DFT results

[LDA (VWN)] NpAl3 (Pm-3m) (remark: not the ground state): calculated bandgap = 0.00 eV
[DFT-r2SCAN] Sc5Au3 (P4/mmm): calculated bandgap = 0.00 eV
[DFT-PBEsol] BaSrAu2S2F2 (P4mm, No. 99): calculated bandgap = 0.40 eV
[r²SCAN+rVV10] Mg4Ta2Ni3Pd3 (P4/mmm, No. 123): calculated bandgap = 0.00 eV